Calculated properties

* aqueous-phase Si–H bond scission by H2O with NH3 assistance in the Si model cluster SiH(SiH3)2-H, extra explicit waters: 3, etchant: 1 M, mechanism: associative: DLPNO-CCSD(T)/CBS//B3LYP-D4 plus ωB97M-V/SMD solvation (remark: this method missed its lab check) free energy of activation ΔG_act (25 °C, max. rise from reactants or any prior minimum) 106.5 kJ/mol, log10 of the pseudo-first-order Eyring rate constant per bond in s⁻¹ at 25 °C and 1 mol/L etchant -5.9